First-principles data

We ran r2SCAN+rVV10 on Ge2AsTe3 (Immm) and found that its plasma frequency is 6.23 eV, its rms Fermi velocity is 8.90 ×10⁵ m/s, its resistivity times mean free path is 12.5 ×10⁻¹⁶ Ω m², its lowest plasma frequency is 5.89 eV, its highest plasma frequency is 6.66 eV and its resistivity times mean free path along best axis is 10.4 ×10⁻¹⁶ Ω m². When Ca2Ni3AlGe4 (P-4m2) is calculated with DFT-r2SCAN, the plasma frequency is 4.84 eV, the rms Fermi velocity is 6.12 ×10⁵ m/s, the resistivity times mean free path is 13.1 ×10⁻¹⁶ Ω m², the lowest plasma frequency is 3.80 eV, the highest plasma frequency is 5.29 eV and the resistivity times mean free path along best axis is 11.2 ×10⁻¹⁶ Ω m².